DFT results

[PBEsol (partly with r2SCAN force constants) + T-matrix and Boltzmann transport] 4H-SiC, substitutional germanium impurity at the carbon site, 4H stacking, hexagonal C position, Q = +1, 1 unpaired electron per defect, N_def = 1·10²⁰ cm⁻³, RTA solution at 300 K without free-carrier scattering (remark: the same calculation in r2SCAN missed its lab check on dopants that give free carriers; the defect's scattering is probably a little low; leaves out scattering by the defect's spin or reorientation; rough, as its electronic state depends on the k-points; sensitive to a small gap between the defect's levels): frequency up to which the spectral thermal conductivity integrates to 50% of κ_lat = 2.3 THz, phonon mean free path ℓ at which the normalised accumulated κ is 50% = 1500 nm
[r2SCAN + T-matrix and Boltzmann transport] alpha-Al2O3 in R-3c, Na on Al's site, charge -2, no free-carrier scattering, 1e20 defects/cm³, 300 K, relaxation-time approximation (remark: this method missed its lab check on dopants that give free carriers; the defect's scattering is probably a little low): frequency up to which the spectral thermal conductivity integrates to 50% of κ_lat = 4.5 THz, phonon mean free path ℓ at which the normalised accumulated κ is 50% = 59 nm